fluorine-terminated m-HfO2(001) with a bridging F density of 7.6 nm⁻², F atom (bonded to Cl; F-Cl 1.66 Å) of intact adsorbed ClF3, coverage 0.95 per nm²
functional: HSE06 ΔSCF on r2SCAN+rVV10 geometries
remark: not checked against measurements; one of several forms of this termination; the surface is metastable, as it has a lower form; at best metastable, as a reacted form is lower; less sure, as electrons probably drifted into a level that the hole pulls down
core-level F 1s binding-energy shift (relative to F bonded to Cl in gaseous ClF3, 1.71 Å from its heavy neighbour): 0.68 eV

fully H-covered Si(111) (one terminal H per top Si), F atom (in C2H2F3O2; bonded to C; one of 3 alike) of reacted CF3COOH (turned into C2H2F3O2 (with H from the slab, on Si)), coverage 0.87 per nm²
functional: HSE06 ΔSCF on r2SCAN+rVV10 geometries
remark: not checked against measurements; other products may be lower
core-level F 1s binding-energy shift (relative to F bonded to C in gaseous CF3COOH): -1.80 eV